Simulation summary

crystal  case  theory  remark  average interfacial Al-Ta bond length (added atoms to substrate) [Å]  average interfacial Ru-Ta bond length (added atoms to substrate) [Å]
CsCl-type RuAl(110) under a thin melt-quenched TaN layer  layer of 44 atoms per nm², mean of 2 samples, 101 Å² surface cell  r²SCAN  a learned potential made the layer  2.88  2.81